First-principles data

| crystal | symmetry | case | functional | computed Eg [eV] | lab value |
|---|---|---|---|---|---|
| Cr2PbGeI2 | - | sheet, +1% biaxial strain in its plane | DFT (PBE) | 0.0 | - |
| MnPTe3 | C2/m | - | PBE+D2 | 0.0 | - |
| zinc-blende GaN | - | - | HSE06@PBE | 2.7 | band gap = 3.3 eV (zincblende, 0 K) |
| AlGaIn2N4 | No. 156 | - | GW (G₀W₀@PBEsol) | 1.1 | - |
| In3GaP2As2 | R3m | - | hybrid DFT (HSE06) | 0.6 | - |
| YInGa4Al2N8 | Pm | -1.2% uniaxial strain along [100] | PBE0@PBE | 3.3 | - |
| HfO4Sn | No. 109 | - | DFT (PBE) | 2.1 | - |
| BiFeLaO6Sc | No. 146 | +0.8% biaxial strain in the (0001) plane | mBJ | 2.3 | - |